DFT results

crystal & symmetry & system & theory & remark & result \\
\hline
Sb2Te3 & - & Te knock-on, Bi2Te3-type, 6 Sb nearest neighbours, 140 atoms, 0 K, lattice fixed at r2SCAN+rVV10, PKA launched about 3° off [11-20], 45° away from a bonded neighbour, passing 0.2 Å from the Te atom lying 4.3 Å ahead & r²SCAN molecular dynamics & not checked against measurements & E_stored (relaxed defects, E_PKA = 24.8 eV) 3.74 eV \\
AlF3 & - & F knock-on, α-AlF3 structure, struck atom bonded to 2 Al, 176-atom cell, T = 0 K, recoil about 3° off [-1010] and 78° off the nearest bond vector, passing 0.2 Å from the F atom 3.4 Å ahead, one 20.6 eV recoil run & HSE06 on r²SCAN geometries & not checked against measurements & E_stored (relaxed defect configuration) 5.51 eV \\
Si2N2O & - & Si knock-on, sinoite-type lattice with c < b < a, bonded to 3 N, 1 O, 200-atom cell at 0 K, recoil direction about 3° from [-100] and 15° from a bond to a neighbour, its line 0.2 Å off the Si atom 3.1 Å ahead, one trajectory, recoil energy 27.1 eV & HSE06 on r²SCAN geometries & not checked against measurements & E_stored (relaxed defect configuration) 8.66 eV \\
cubic GaSb & F-43m, no. 216 & Ga knock-on, 4 Sb nearest neighbours, 144-atom supercell at 0 K, initial velocity ~3° from [110] and 38° from the vector to one of those neighbours, aimed to pass 0.2 Å from the Ga atom 4.3 Å ahead & r²SCAN molecular dynamics & not checked against measurements & E_stored (relaxed defects, E_PKA = 8.29 eV) 4.06 eV \\
WSe2 & - & Se knock-on, 2H stacking, CN = 3 (W), N = 150 atoms, T = 0 K, lattice from r2SCAN+rVV10, recoil tilted ~3° from [000-1], 128° from the vector to a bonded atom, impact parameter b = 0.2 Å for the W 4.9 Å downrange & r²SCAN molecular dynamics & not checked against measurements; run without spin, though a magnetic state lies lower & E_stored (relaxed defects, E_PKA = 46.9 eV) 8.13 eV \\
InGaAs2 & - & recoiling Ga atom, CuAu-ordered zinc blende structure, bonded to 4 As, 144-atom cell at 0 K, kicked about 3° off [001], 55° from pointing at a bonded neighbour, on a line that passes 1.9 Å from the As atom 4.6 Å ahead, one trajectory after a recoil of 14.3 eV & PBEsol on r²SCAN geometries & not checked against measurements & E_stored (relaxed defect configuration) 4.25 eV \\
GaN & P63mc & recoiling Ga atom, wurtzite structure, bonded to 4 N, 192-atom cell at 0 K, kicked along [-0.52 1 -0.48 0.13], 41° from pointing at a bonded neighbour, on a line that passes 0.5 Å from the Ga atom 3.2 Å ahead, one trajectory after a recoil of 46.9 eV & PBEsol on r²SCAN geometries & not checked against measurements & E_stored (relaxed defect configuration) 14.64 eV \\
cubic InP & F-43m, no. 216 & P knock-on, primary knock-on atom with 4 bonds to In, given 15.7 eV of kinetic energy along [0.17 -1 0.01], 48° from head-on with a bonded neighbor, aimed 1.7 Å wide of the In atom 4.6 Å ahead, one 144-atom simulation at 0 K & PBEsol on r²SCAN geometries & not checked against measurements & E_stored (relaxed defect configuration) 4.40 eV \\
hexagonal SiC & P63mc, no. 186 & Si knock-on, single 81 eV recoil event, 4H structure, one of the nonequivalent lattice sites, 4-fold coordinated by C, 192-atom simulation cell, T = 0 K, initial velocity along [1 -0.61 -0.39 0.7] at 33° to a nearest-neighbor direction, aimed 0.7 Å wide of the Si atom 3.0 Å ahead & HSE06 on r²SCAN geometries & not checked against measurements & E_stored (relaxed defect configuration) 6.35 eV \\
GaP & F-43m & recoiling P atom, bonded to 4 Ga, 144-atom cell at 0 K, kicked along [-0.08 -1 -0.75], 33° from pointing at a bonded neighbour, on a line that passes 0.6 Å from the P atom 3.8 Å ahead & r²SCAN molecular dynamics & not checked against measurements & E_stored (relaxed defects, E_PKA = 20.6 eV) 7.32 eV \\
BN & - & N knock-on, hexagonal BN structure, bonded to 3 B, 192-atom cell at 0 K, at r2SCAN+rVV10's lattice, kicked about 3° off [10-10], 57° from pointing at a bonded neighbour, on a line that passes 0.1 Å from the B atom 2.9 Å ahead, one trajectory after a recoil of 32.6 eV & RPBE on r²SCAN geometries & not checked against measurements & E_stored (relaxed defect configuration) 9.46 eV \\
Si3N4 & - & N knock-on, β-Si3N4, site on a C_3 axis, CN = 3 (Si), 182-atom cell, T = 0 K, E_PKA = 46.9 eV, initial velocity ≈3° off [10-10], 6° from a PKA→neighbor bond, impact parameter b = 0.2 Å to Si at 1.7 Å along the path, one MD run & RPBE on r²SCAN geometries & not checked against measurements & E_stored (relaxed defect configuration) 7.91 eV \\
AlSb & F-43m & recoiling Sb atom, bonded to 4 Al, 144-atom cell at 0 K, kicked about 3° off [111], 68° from pointing at a bonded neighbour, on a line that passes 2.3 Å from the Al atom 4.6 Å ahead, one trajectory after a recoil of 13.1 eV & RPBE on r²SCAN geometries & not checked against measurements & E_stored (relaxed defect configuration) 5.64 eV \\